DFT results

Q: What does r2SCAN-D4//ωB97X-D3(BJ) give for the gas-phase dissociation SnH2(OH) → SnH(OH) + H (remark: not checked against measurements)?
A: The BDE(0 K) is 1.61 eV.

Q: What does ωB97M-V//ωB97X-D3(BJ) give for the gas-phase dissociation SiFClBrI → SiFClI + Br (remark: not checked against measurements)?
A: The BDE(0 K) is 3.90 eV.

Task: estimate the PBE0-D3(BJ)//ωB97X-D3(BJ) result for cleavage of the SnF3(AsH3)–F bond in gas-phase SnF4(AsH3) (remark: not checked against measurements).
Answer: BDE(0 K) 4.47 eV

Q: What does B2GP-PLYP-D3(BJ)//ωB97X-D3(BJ) give for the gas-phase dissociation C6H5Cl → C6H4Cl (SMILES Clc1[c]cccc1) + H (parent molecule: chlorobenzene) (remark: not checked against measurements)?
A: The BDE(0 K) is 4.86 eV.

Q: What does CCSD(T)//ωB97X-D3(BJ) give for gas-phase ReO3(OH) fragmentation yielding ReO3 and OH (remark: not checked against measurements; some of this molecule's thresholds have a large triples correction)?
A: The BDE(0 K) is 4.55 eV.

Task: estimate the PBE0-D3(BJ)//ωB97X-D3(BJ) result for the gas-phase dissociation GaH3(SMe2) → GaH2(SMe2) + H (remark: not checked against measurements).
Answer: BDE(0 K) 3.35 eV

Q: What does ωB97M-V//ωB97X-D3(BJ) give for cleavage of the BCl–Cl bond in gas-phase BCl2 (remark: not checked against measurements)?
A: The BDE(0 K) is 3.38 eV.

Q: What does PBE0-D3(BJ)//ωB97X-D3(BJ) give for the gas-phase dissociation Nb(NtBu)H2 → Nb(NtBu)H + H (remark: not checked against measurements)?
A: The BDE(0 K) is 2.83 eV.

Task: estimate the r2SCAN-D4//ωB97X-D3(BJ) result for the gas-phase dissociation BH2(NMe3) → BH(NMe3) + H (remark: not checked against measurements; a ground state's spin is unsure).
Answer: BDE(0 K) 4.40 eV

Task: estimate the r2SCAN-D4//ωB97X-D3(BJ) result for the gas-phase dissociation SiH3(CH2Ph) → SiH3 + CH2Ph (remark: not checked against measurements).
Answer: BDE(0 K) 2.84 eV

Q: What does B2GP-PLYP-D3(BJ)//ωB97X-D3(BJ) give for cleavage of the CCl2Br–I bond in gas-phase CCl2BrI (remark: not checked against measurements)?
A: The BDE(0 K) is 1.63 eV.

Q: What does r2SCAN-D4//ωB97X-D3(BJ) give for gas-phase Mo(CO)(NO) fragmentation yielding Mo(NO) and CO (remark: not checked against measurements; a ground state's spin is unsure)?
A: The BDE(0 K) is 1.44 eV.

Q: What does PBE0-D3(BJ)//ωB97X-D3(BJ) give for the gas-phase dissociation AlMeCl → AlCl + CH3 (remark: not checked against measurements)?
A: The BDE(0 K) is 1.57 eV.

Task: estimate the ωB97M-V//ωB97X-D3(BJ) result for the gas-phase dissociation CoCl2Br → CoCl2 + Br (remark: not checked against measurements).
Answer: BDE(0 K) 0.98 eV

Q: What does PBE0-D3(BJ)//ωB97X-D3(BJ) give for cleavage of the HfCl–F bond in gas-phase HfFCl (remark: not checked against measurements)?
A: The BDE(0 K) is 6.75 eV.

Task: estimate the PBE0-D3(BJ)//ωB97X-D3(BJ) result for the gas-phase dissociation Bi(OtBu)3 → Bi(OtBu)2 + OtBu (remark: not checked against measurements).
Answer: BDE(0 K) 2.71 eV

Q: What does r2SCAN-D4//ωB97X-D3(BJ) give for the gas-phase dissociation Mo(NtBu)(OH) → Mo(OH) + NtBu (remark: not checked against measurements)?
A: The BDE(0 K) is 4.73 eV.

Task: estimate the CCSD(T)//ωB97X-D3(BJ) result for cleavage of the CF2Br–I bond in gas-phase CF2BrI (remark: not checked against measurements).
Answer: BDE(0 K) 2.03 eV

Task: estimate the r2SCAN-D4//ωB97X-D3(BJ) result for the gas-phase dissociation PH2(NCO) → PH2 + NCO (remark: not checked against measurements).
Answer: BDE(0 K) 3.39 eV

Q: What does PBE0-D3(BJ)//ωB97X-D3(BJ) give for cleavage of the Zr(NH2)2–Cl bond in gas-phase ZrCl(NH2)2 (remark: not checked against measurements; a ground state's spin is unsure)?
A: The BDE(0 K) is 5.48 eV.

Q: What does B2GP-PLYP-D3(BJ)//ωB97X-D3(BJ) give for the gas-phase dissociation Ru(chd)(CO)2 → Ru(chd)(CO) + CO (chd: 1,3-cyclohexadiene) (remark: not checked against measurements)?
A: The BDE(0 K) is 2.03 eV.

Task: estimate the CCSD(T)//ωB97X-D3(BJ) result for the gas-phase dissociation BMe2F → BMeF + CH3 (remark: not checked against measurements).
Answer: BDE(0 K) 4.50 eV

Task: estimate the PBE0-D3(BJ)//ωB97X-D3(BJ) result for the gas-phase dissociation WO2(OMe)2 → WO2(OMe) + OCH3 (remark: not checked against measurements).
Answer: BDE(0 K) 4.48 eV

Task: estimate the PBE0-D3(BJ)//ωB97X-D3(BJ) result for cleavage of the PdBr–Br bond in gas-phase PdBr2 (remark: not checked against measurements).
Answer: BDE(0 K) 1.85 eV